Calculated properties

With PBEsol+DMFT, we obtain for the (110) surface of Y3Co2Zn in P4/mmm (4.7 Å film) a maximum long-time d-shell magnetic moment in the paramagnetic phase of 0.315 μB, a max. d-shell μ_inst of 1.447 μB and a quasiparticle mass renormalization of 1.297.
With r2SCAN+D3(BJ)+SOC, we obtain for the neutral V_Sn defect in tetragonal Mg₂NSnY in P4/mmm, no. 123 (30-atom cell) an electronic DOS in a window of about ±0.4 eV centered on the Fermi energy of 0.176 states/eV per atom.